Compound; Space group; System; Theory; Remark; Result
Cd2S2SeZn; P3m1; (0001) plane strained biaxially by +1.5%; LDA; -; electron band mass 0.09 m_0
TiNbRu2; P4/mmm; +2.4% shear strain between [110] and [001]; PBE; -; "average DOS within approximately ±0.2 eV of the Fermi level 0.807 states/eV per atom; Fermi-surface average of v_F 3.244 10⁵ m/s; strain energy 2.312 meV/atom; shear stress τ 2.048 GPa"
Mo5W; P2/m; -; PBEsol; -; "a 2.717 angstrom; lattice parameter b 4.437 angstrom; cell parameter along the c axis 7.675 angstrom; density 11.91 g/cm3; mean distance to the closest neighbouring atom 2.711 angstrom; lattice parameter β (conventional cell) 90.08 deg"
ordered AlSe0.5S0.5; P3m1; -; r2SCAN+D3(BJ); -; electron band mass 0.53 m_0
cubic perovskite GeO3Ti; -; -; RPBE; doubtful; orientationally averaged effective hole mass (harmonic average) 1.521 m_0
HgZn3Se2Te2; Pmm2; -; PBE0@PBE; -; computed minimum direct band gap 1.907 eV
GeSSe; P-3m1; -; rVV10; -; average DOS within approximately ±0.2 eV of the Fermi level 0.254 states/eV per atom
ordered MoSe0.5S1.5; P3m1; -; GFN1-xTB (tight binding); doubtful: it relaxed to a cell whose proportions differ from the given one's by over 8%; electron band mass 0.80 m_0
ordered W0.25Mo0.75N; Imm2; -2.4% uniaxial strain parallel to [001]; PBE; -; average DOS within approximately ±0.2 eV of the Fermi level 0.515 states/eV per atom
C3HfMoTa; P-3m1; ordered, space group P-3m1, 33% unlike pairs; PBEsol+SOC; -; average DOS within approximately ±0.4 eV of the Fermi level 0.346 states/eV per atom
PtS4W; P2/m; -; PBE+D3(BJ); -; E_f -0.41 eV/atom
NbZrTi2O8; Imm2; -; PBE; doubtful; "average DOS within approximately ±0.4 eV of the Fermi level 0.340 states/eV per atom; near-E_F spin polarization 46.02 %"
Ba3HfNb2O9; P4/mmm; -; MACE-MPA-0 (machine-learned potential); without LO-TO splitting; top zone-centre optical mode 646 cm-1
titanium monosilicide; Cmmm; +2% strain along [100], no Poisson relaxation; PBEsol; -; "average DOS within approximately ±0.2 eV of the Fermi level 0.545 states/eV per atom; strain energy 3.382 meV/atom; applied uniaxial stress (σ > 0 for tension) 4.030 GPa"
L21 Fe2SnV; -; -; PBEsol; not the ground state; E_f -0.08 eV/atom
ordered Ta0.5Nb1.5VN3; P3m1; -; LDA; -; average DOS within approximately ±0.4 eV of the Fermi level 0.183 states/eV per atom